First-principles data

When a 2D form of Ta₄MoS₁₀ is calculated with PBEsol, the D(E) averaged from about 0.2 eV below to about 0.2 eV above EF is 0.495 states/eV per atom.
We ran HSE06 on ordered In₀.₅Al₀.₅Sb in P3m1 (+1% uniaxial strain along [11-20]) and found that its calculated bandgap energy is 0.87 eV.
When Pb2HfTiS6 in Pmm2 is calculated with PBEsol, the calculated bandgap energy is 0.48 eV.
We ran PBEsol on Sr5Hg4Al in P4/mmm and found that its calculated bandgap energy is 0.00 eV.
We ran PBE on VW₃Ge₄Si₄ in Imm2 and found that its volume is 14.4 Å3/atom.
We ran LDA on Ti₂CSi in R3̄m (at 2 GPa) and found that its D(E) averaged from about 0.2 eV below to about 0.2 eV above EF is 0.462 states/eV per atom.
When ZrSnS3Se in P3m1 (-3.6% biaxial strain in the (0001) plane, other dimensions held) is calculated with LDA, the calculated bandgap energy is 0.00 eV.
We ran optB88-vdW on Mg₅Cd₂O₇ in R3̄m and found that its effective mass of electrons is 0.32 mₑ.
We ran PBEsol on MnCoNi₆ in C2/m (+0.5% biaxial strain in the (001) plane) and found that its calculated bandgap energy is 0.00 eV.
When AgBGe in P6₃/mmc is calculated with PBEsol, the theoretical density is 7.191 g/cm3, the mean nearest-neighbour (NN) spacing is 2.319 Å, the unit-cell parameter a is 3.521 Å, the c is 8.231 Å and the avg. NN distance at the Ge site (3 neighbors) is 2.033 Å.
We ran r²SCAN+rVV10 on ordered PbGe₀.₂₅Sn₀.₇₅ in Cm and found that its volume is 36.3 Å3/atom.
When half-Heusler TiCoAs in F4̄3m (at 2.5 GPa) is calculated with GW (G₀W₀@PBE), the calculated bandgap energy is 1.54 eV.
We ran RPBE on Co₃NiSi₄ in R3 and found that its calculated bandgap energy is 0.00 eV.
We ran PET-OMat-S (machine-learned potential) on PbSnSSe in Pmm2 and found that its volume is 27.7 Å3/atom.
We ran LDA on 3R-molybdenum(IV) selenide in R3m and found that its volume is 19.7 Å3/atom.
We ran PBEsol on CeYIr₆B₄ in P6/mmm and found that its formation enthalpy is -0.68 eV/atom.
We ran LDA on In4GaP5 in Cm (+3% biaxial strain in the (010) plane, other dimensions held) and found that its elastic strain energy is 21.79 meV/atom and its average in-plane stress (σxx + σyy)/2 (tensile > 0) is 4.660 GPa.
We ran r²SCAN+D3(BJ) on W₃MoS₂Te₆ in Pm (-3.6% uniaxial strain along [100], other dimensions held) and found that its calculated bandgap energy is 0.00 eV.
When ε-hafnium(II) hydride is calculated with PBE, the D(E) averaged from about 0.2 eV below to about 0.2 eV above EF is 0.177 states/eV per atom and the average vF is 4.897 10⁵ m/s.
When InGa3TeSe3 in P3m1 (-2.4% biaxial strain in the (0001) plane) is calculated with r²SCAN+D4, the calculated bandgap energy is 1.13 eV.
We ran LDA on Ni2NCl in P-4m2 (remark: without LO-TO splitting) and found that its highest phonon wavenumber at q = 0 (without LO–TO splitting) is 759 1/cm.
When CaTiGa₄ in P6/mmm is calculated with PET-OMat-S (machine-learned potential) (remark: without LO-TO splitting), the highest phonon wavenumber at q = 0 (without LO–TO splitting) is 222 1/cm.
When HfTiGe₂Si₂ in F222 is calculated with PBEsol, the unit-cell parameter a is 4.990 Å, the lattice constant b is 8.542 Å, the c is 8.831 Å, the theoretical density is 7.549 g/cm3 and the mean nearest-neighbour (NN) spacing is 2.624 Å.
When SnGe₅Se₂Te₄ in Cm is calculated with LDA, the formation enthalpy is -0.14 eV/atom.